Computed values

We ran DFT (r2SCAN) on monoclinic BeF4Yb (space group P2_1/c, No. 14) and found that its Yb 5d electron count per atom (filled states) is 0.6, its ytterbium 5d band centre (filled states only, valence band top at zero) is -9.86 eV, its Yb 4f electron count per atom (filled states) is 14, its ytterbium 4f band centre (filled states only, valence band top at zero) is -0.05 eV, its F 2p electron count per atom (filled states) is 5.6 and its fluorine 2p band centre (filled states only, valence band top at zero) is -9.36 eV.

When cubic CGa2Nb4 (space group Fd-3m, No. 227) is calculated with DFT (r2SCAN), the C 2p electron count per atom (filled states) is 3.2 and the occupied C 2p band center relative to the Fermi level is -3.88 eV.

We ran DFT (r2SCAN) on tetragonal NbTa2W5 (space group I4/mmm, No. 139) and found that its Ta 5d electron count per atom (filled states) is 4.0, its occupied Ta 5d band center relative to the Fermi level is -2.27 eV, its Nb 4d electron count per atom (filled states) is 4.3, its occupied Nb 4d band center relative to the Fermi level is -2.33 eV, its W 5d electron count per atom (filled states) is 5.0 and its occupied W 5d band center relative to the Fermi level is -2.30 eV.

We ran DFT (r2SCAN) on orthorhombic B4Ta3 (space group Immm, No. 71) and found that its Ta 5d electron count per atom (filled states) is 4.0, its occupied Ta 5d band center relative to the Fermi level is -4.14 eV, its B 2p electron count per atom (filled states) is 2.5 and its occupied B 2p band center relative to the Fermi level is -5.87 eV.

We ran DFT (r2SCAN) on orthorhombic GaPd8Te2 (space group Immm, No. 71) and found that its Pd 4d electron count per atom (filled states) is 9.3, its occupied Pd 4d band center relative to the Fermi level is -2.98 eV, its Ga 4s electron count per atom (filled states) is 1.2, its occupied Ga 4s band center relative to the Fermi level is -7.05 eV, its Ga 4p electron count per atom (filled states) is 2.0 and its occupied Ga 4p band center relative to the Fermi level is -3.93 eV.

When monoclinic C8H10I2 (space group C2/c, No. 15) is calculated with r2SCAN+rVV10, the C 2p electron count per atom (filled states) is 3.2, the H 1s electron count per atom (filled states) is 0.7, the hydrogen 1s band centre (filled states only, valence band top at zero) is -5.06 eV, the I 5p electron count per atom (filled states) is 5.0 and the iodine 5p band centre (filled states only, valence band top at zero) is -1.61 eV.

When monoclinic CuF8In2 (space group C2/m, No. 12) is calculated with r2SCAN+U, the F 2p electron count per atom (filled states) is 5.6 and the fluorine 2p band centre (filled states only, valence band top at zero) is -2.78 eV.

We ran DFT (r2SCAN) on orthorhombic Fe2GaLa2 (space group Immm, No. 71) and found that its Ga 4s electron count per atom (filled states) is 1.2, its occupied Ga 4s band center relative to the Fermi level is -6.54 eV, its Ga 4p electron count per atom (filled states) is 2.5 and its occupied Ga 4p band center relative to the Fermi level is -2.06 eV.

When monoclinic CuLaO6SbSr (space group Pc, No. 7) is calculated with r2SCAN+U, the La 5d electron count per atom (filled states) is 1.2, the lanthanum 5d band centre (filled states only, valence band top at zero) is -2.61 eV, the La 4f electron count per atom (filled states) is 0.2, the lanthanum 4f band centre (filled states only, valence band top at zero) is -1.79 eV, the Cu 3d electron count per atom (filled states) is 9.2 and the copper 3d band centre (filled states only, valence band top at zero) is -3.28 eV.

When trigonal InY2Zn6 (space group P-3m1, No. 164) is calculated with DFT (r2SCAN), the Y 4d electron count per atom (filled states) is 2.6, the occupied Y 4d band center relative to the Fermi level is -2.02 eV, the Zn 3d electron count per atom (filled states) is 10, the occupied Zn 3d band center relative to the Fermi level is -7.55 eV, the In 5s electron count per atom (filled states) is 1.3 and the occupied In 5s band center relative to the Fermi level is -6.30 eV.

When monoclinic CrN3Sr (space group P2_1/m, No. 11) is calculated with DFT (r2SCAN), the Cr 3d electron count per atom (filled states) is 4.5, the occupied Cr 3d band center relative to the Fermi level is -3.59 eV, the N 2p electron count per atom (filled states) is 3.7 and the occupied N 2p band center relative to the Fermi level is -5.29 eV.

When rhombohedral Ag8Cl6Te (space group R-3, No. 148) is calculated with DFT (r2SCAN), the Ag 4d electron count per atom (filled states) is 9.9, the silver 4d band centre (filled states only, valence band top at zero) is -2.99 eV, the Te 5s electron count per atom (filled states) is 1.8, the tellurium 5s band centre (filled states only, valence band top at zero) is -11.20 eV, the Te 5p electron count per atom (filled states) is 4.8 and the tellurium 5p band centre (filled states only, valence band top at zero) is -2.59 eV.

When tetragonal CaPd4Si3 (space group P4/mmm, No. 123) is calculated with DFT (r2SCAN), the Pd 4d electron count per atom (filled states) is 9.3, the occupied Pd 4d band center relative to the Fermi level is -3.96 eV, the Si 3p electron count per atom (filled states) is 3.0 and the occupied Si 3p band center relative to the Fermi level is -3.86 eV.

We ran DFT (r2SCAN) on tetragonal CrLaP2Ru (space group I-4m2, No. 119) and found that its La 5d electron count per atom (filled states) is 2.1, its occupied La 5d band center relative to the Fermi level is -2.84 eV, its La 4f electron count per atom (filled states) is 0.2, its occupied La 4f band center relative to the Fermi level is -1.91 eV, its Cr 3d electron count per atom (filled states) is 5.1 and its occupied Cr 3d band center relative to the Fermi level is -2.33 eV.

When orthorhombic Cu5FePt6 (space group Immm, No. 71) is calculated with DFT (r2SCAN), the Fe 3d electron count per atom (filled states) is 6.4, the occupied Fe 3d band center relative to the Fermi level is -4.09 eV, the Pt 5d electron count per atom (filled states) is 9.1, the occupied Pt 5d band center relative to the Fermi level is -3.21 eV, the Cu 3d electron count per atom (filled states) is 9.7 and the occupied Cu 3d band center relative to the Fermi level is -2.42 eV.

We ran DFT (r2SCAN) on tetragonal AgIn4Ni (space group P4/mmm, No. 123) and found that its In 5p electron count per atom (filled states) is 2.1 and its occupied In 5p band center relative to the Fermi level is -3.26 eV.

When orthorhombic AgCo2CuF8 (space group Cmmm, No. 65) is calculated with r2SCAN+U, the F 2p electron count per atom (filled states) is 5.7 and the occupied F 2p band center relative to the Fermi level is -4.47 eV.

We ran DFT (r2SCAN) on triclinic Ni2Pt (space group P-1, No. 2) and found that its Ni 3d electron count per atom (filled states) is 8.8, its occupied Ni 3d band center relative to the Fermi level is -2.22 eV, its Pt 5d electron count per atom (filled states) is 9.0 and its occupied Pt 5d band center relative to the Fermi level is -3.93 eV.

We ran DFT (r2SCAN) on rhombohedral Bi6O12V (space group R-3, No. 148) and found that its Bi 6s electron count per atom (filled states) is 1.7, its occupied Bi 6s band center relative to the Fermi level is -8.13 eV, its Bi 6p electron count per atom (filled states) is 1.3, its occupied Bi 6p band center relative to the Fermi level is -3.76 eV, its V 3d electron count per atom (filled states) is 2.9 and its occupied V 3d band center relative to the Fermi level is -3.45 eV.

We ran DFT (r2SCAN) on BaHf2CuP4 (space group Cmcm) and found that its Ba 5p electron count per atom (filled states) is 6.0, its occupied Ba 5p band center relative to the Fermi level is -12.86 eV, its Hf 5d electron count per atom (filled states) is 2.9, its Cu 3d electron count per atom (filled states) is 9.6, its occupied Cu 3d band center relative to the Fermi level is -3.46 eV and its P 3p electron count per atom (filled states) is 4.1.

We ran r2SCAN+rVV10 on triclinic C16H17N3O4 (space group P-1, No. 2) and found that its C 2p electron count per atom (filled states) is 2.8, its carbon 2p band centre (filled states only, valence band top at zero) is -4.79 eV, its H 1s electron count per atom (filled states) is 0.7, its hydrogen 1s band centre (filled states only, valence band top at zero) is -5.78 eV, its O 2p electron count per atom (filled states) is 4.6 and its oxygen 2p band centre (filled states only, valence band top at zero) is -3.67 eV.

When Na3In3GeI8 (space group R-3m) is calculated with r2SCAN+rVV10, the In 5s electron count per atom (filled states) is 2.0, the indium 5s band centre (filled states only, valence band top at zero) is -2.98 eV, the In 5p electron count per atom (filled states) is 0.9, the Ge 4s electron count per atom (filled states) is 2.0, the germanium 4s band centre (filled states only, valence band top at zero) is -7.07 eV and the Ge 4p electron count per atom (filled states) is 1.8.

We ran r2SCAN+U on triclinic CaNpO8Se2 (space group P-1, No. 2) and found that its O 2p electron count per atom (filled states) is 4.7 and its oxygen 2p band centre (filled states only, valence band top at zero) is -2.53 eV.

When Zr2Rh3Zn (space group P-3m1) is calculated with DFT (r2SCAN), the Zr 4d electron count per atom (filled states) is 2.9, the occupied Zr 4d band center relative to the Fermi level is -3.35 eV, the Rh 4d electron count per atom (filled states) is 8.4, the occupied Rh 4d band center relative to the Fermi level is -3.22 eV, the Zn 3d electron count per atom (filled states) is 10 and the occupied Zn 3d band center relative to the Fermi level is -7.43 eV.